DFT-PBE gives a neutral Rh-on-Sc antisite in ScRh3B (Pm-3m) (40-atom cell) a mean radial displacement of the defect's first coordination shell (positive outward) of -0.063 Å and a maximum host-atom displacement of 0.063 Å.